{"compound": "BaNb₄O₆(001) grown on Co₂AlSi₂(011̄1)", "method": "r2SCAN+rVV10", "work of separation (WoS) [J m⁻²]": 1.27, "minimum atom–atom distance between film and substrate [angstrom]": 2.12, "Φ(BaNb₄O₆) − Φ(Co₂AlSi₂) [eV]": -1.87}
{"compound": "Ni(111)–pseudobrookite-structured Ta₃N₅(011) interface", "method": "r2SCAN+rVV10", "remark": "this method failed its lab check", "interfacial cleavage energy [J m⁻²]": 1.99, "interfacial work of adhesion (bounded above by 2γ of the metal) [J m⁻²]": 1.99, "contact angle [degrees]": 101}
{"compound": "Cu(111) on Li3PO4(010) (lithiophosphate structure)", "method": "r2SCAN+rVV10", "remark": "this method failed a lab check: a work of adhesion's change between two substrates", "interfacial cleavage energy [J m⁻²]": 0.60, "interfacial work of adhesion (bounded above by 2γ of the metal) [J m⁻²]": 0.60, "contact angle [degrees]": 133}
{"compound": "P42/mnm NiF2(100) on Cmcm SnSe(010)", "method": "r2SCAN+rVV10", "work of separation (WoS) [J m⁻²]": 0.36, "minimum atom–atom distance between film and substrate [angstrom]": 3.00, "interface dipole potential step ΔV [eV]": 0.83}
{"compound": "P63/mmc Hf(10-11) on I4/m Nb5Te4(110)", "method": "r2SCAN+rVV10", "work of separation (WoS) [J m⁻²]": 2.33, "minimum atom–atom distance between film and substrate [angstrom]": 2.88, "Φ(Hf) − Φ(Nb₅Te₄) [eV]": 0.25}
{"compound": "GaAs(110) grown on YScO₃(001)", "method": "r2SCAN+rVV10", "work of separation (WoS) [J m⁻²]": 1.45, "minimum atom–atom distance between film and substrate [angstrom]": 1.93, "interface dipole potential step ΔV [eV]": 1.09}
{"compound": "WN(101̄0) grown on Ac₂O₃(0001)", "method": "r2SCAN+rVV10", "remark": "this method failed a lab check: work of separation", "work of separation (WoS) [J m⁻²]": 1.28}
{"compound": "Li(110)–TiSi-terminated Mn5Si3-structured Ti₅Si₃(0001) interface", "method": "r2SCAN+rVV10", "interfacial cleavage energy [J m⁻²]": 1.80, "interfacial work of adhesion (bounded above by 2γ of the metal) [J m⁻²]": 1.10, "contact angle [degrees]": 0, "vertical distance across the interface [angstrom]": 1.95}
{"compound": "HfRu(110) grown on hexagonal C(0001)", "method": "r2SCAN+rVV10", "work of separation (WoS) [J m⁻²]": 0.87, "minimum atom–atom distance between film and substrate [angstrom]": 2.33, "Φ(HfRu) − Φ(C) [eV]": 0.22}
{"compound": "TaSi₂(101̄0) grown on trigonal Si₃N₄(101̄0)", "method": "r2SCAN+rVV10", "remark": "this method failed a lab check: work of separation", "work of separation (WoS) [J m⁻²]": 2.54}
{"compound": "BP(111)B grown on cubic GaN(111)A, fit 3", "method": "r2SCAN+rVV10", "interfacial separation energy per unit area [J m⁻²]": 4.66, "d_min across the interface [angstrom]": 1.72, "interfacial dipole shift [eV]": 0.52}
{"compound": "Hf(101̄0) grown on Bi₂In₄S₉(100)", "method": "r2SCAN+rVV10", "remark": "this method failed a lab check: work of separation", "work of separation (WoS) [J m⁻²]": 2.88}
{"compound": "Nb₂Se₃(101̄) grown on SrNbO₃(100)", "method": "r2SCAN+rVV10", "work of separation (WoS) [J m⁻²]": 1.20, "minimum atom–atom distance between film and substrate [angstrom]": 2.63, "Φ(Nb₂Se₃) − Φ(SrNbO₃) [eV]": 2.53}
{"compound": "InN(112̄0) grown on InGaN₂(100) [wurtzite (11-20)]", "method": "r2SCAN+rVV10", "work of separation (WoS) [J m⁻²]": 3.76, "minimum atom–atom distance between film and substrate [angstrom]": 1.95, "interface dipole potential step ΔV [eV]": -0.86}
{"compound": "KLaO₂(101̄4) grown on AgGaTe₂(110)", "method": "r2SCAN+rVV10", "work of separation (WoS) [J m⁻²]": 0.67, "minimum atom–atom distance between film and substrate [angstrom]": 1.84, "interface dipole potential step ΔV [eV]": -2.65}
{"compound": "AuSn₄(110) grown on Zr₃GeO₈(101)", "method": "r2SCAN+rVV10", "remark": "this method failed a lab check: work of separation", "work of separation (WoS) [J m⁻²]": 0.82}
{"compound": "Pnma YAlO3(100) on P42/mnm RuIn3(101)", "method": "r2SCAN+rVV10", "work of separation (WoS) [J m⁻²]": 0.99, "minimum atom–atom distance between film and substrate [angstrom]": 2.14, "interface dipole potential step ΔV [eV]": -0.94}
{"compound": "PtSb(101̄1) grown on TiO₂(100) [P4₂/mnm]", "method": "r2SCAN+rVV10", "remark": "this method failed a lab check: work of separation", "work of separation (WoS) [J m⁻²]": 0.57}
{"compound": "Cmcm V2B3(010) on Pnma NiSi(111)", "method": "r2SCAN+rVV10", "work of separation (WoS) [J m⁻²]": 4.47, "minimum atom–atom distance between film and substrate [angstrom]": 2.09, "Φ(V₂B₃) − Φ(NiSi) [eV]": -0.22}
{"compound": "Pnma Co2Si(101) on P21/c La2Si2O7(001)", "method": "r2SCAN+rVV10", "remark": "this method failed a lab check: work of separation", "work of separation (WoS) [J m⁻²]": 1.45}
{"compound": "Co₂AlSi₂(0001) grown on Ga(001)", "method": "r2SCAN+rVV10", "work of separation (WoS) [J m⁻²]": 1.89, "minimum atom–atom distance between film and substrate [angstrom]": 2.34, "Φ(Co₂AlSi₂) − Φ(Ga) [eV]": 0.80}
{"compound": "SiC(110) [F4̄3m] grown on CsAu(110)", "method": "r2SCAN+rVV10", "work of separation (WoS) [J m⁻²]": 1.09, "minimum atom–atom distance between film and substrate [angstrom]": 2.41, "interface dipole potential step ΔV [eV]": 2.82}
{"compound": "LuN(100) grown on MgCO₃(101̄4)", "method": "r2SCAN+rVV10", "work of separation (WoS) [J m⁻²]": 0.53, "minimum atom–atom distance between film and substrate [angstrom]": 2.30, "interface dipole potential step ΔV [eV]": 0.12}
{"compound": "CuAlTe₂(001) grown on CdZnTe₂(001) [zincblende (100)]", "method": "r2SCAN+rVV10", "interfacial separation energy per unit area [J m⁻²]": 1.60, "d_min across the interface [angstrom]": 2.60, "interfacial dipole shift [eV]": 0.03}